DFT results

crystal; space group; theory; remark; slope of ln(magnetic moment) vs. ln(volume); B [GPa]
Ti4MoCo5; P4/mmm, No. 123; r²SCAN; -; 1.69; 173
Ba2Fe4CP3; Amm2, No. 38; r²SCAN; -; 1.85; 67.2
Mn5Fe5Ga2; C2/m, No. 12; r²SCAN; -; 0.71; 114
Y4Zn2S; C2/m, No. 12; r²SCAN; -; 0.55; 64.4
Ti6Ga2N; I4/mmm; r²SCAN; -; 3.72; 144
Y3VPd12; P4/mmm, No. 123; r²SCAN; -; 1.87; 145
Ca2Co2Si2C; C2/m, No. 12; r²SCAN; -; 5.40; 91.2
FeCo3Al2; P4/mmm, No. 123; r²SCAN; -; 0.66; 188
CaNiTi(PO4)3; R3c, No. 161; r2SCAN+U; -; 2.16; 121
Ti3Ta3Sn2; R32; r²SCAN; -; 3.02; 147
Ba3SrCa3; P6/mmm, No. 191; r²SCAN; -; 0.04; 12.0
Gd2GeO5; C2/c; r²SCAN; -; 0.01; 72.5
V9O17; P1, No. 1; r2SCAN+U; -; 0.21; 199
Rh2FeIn; P4/mmm; r²SCAN; -; 0.45; 187
SrRhO3; Cmcm, No. 63; r²SCAN; -; 0.07; 163
FeAlGe; I4mm, No. 107; r²SCAN; -; 2.29; 133
Co8RhSe8; Fm-3m, No. 225; r²SCAN; -; 3.75; 72.0
MoMnIr2; P4/mmm, No. 123; r²SCAN; -; 2.06; 259
CoRh; P-6m2; r²SCAN; -; 0.69; 240
Y3CoAl3; C2/m, No. 12; r²SCAN; -; 1.53; 67.2
Zr2Co12Si7; P-6, No. 174; r²SCAN; -; 2.71; 205
Ta2VC3; C2/m, No. 12; r²SCAN; -; 5.39; 294
CrPd6Al; Cmmm, No. 65; r²SCAN; -; 0.62; 171
Ni8Sn; I4/mmm, No. 139; r²SCAN; -; 2.00; 194
V2WMn; P4/mmm, No. 123; r²SCAN; -; 2.38; 151
BaTiCuAs2; I-4m2, No. 119; r²SCAN; -; 2.09; 61.3
Cr2AlB2; Cmmm; r²SCAN; -; 6.89; 205
NdVGe3; P63/mmc; r²SCAN; 4f moments left out; 2.28; 92.5
TiNi2In5; I4/mmm, No. 139; r²SCAN; -; 22.0; 93.1
Sc3TiAl8; R3m, No. 160; r²SCAN; -; 17.5; 98.3
Mg4Co2In5; P2/m, No. 10; r²SCAN; -; 0.77; 54.5
V4Cr3; Cm, No. 8; r²SCAN; -; 7.79; 124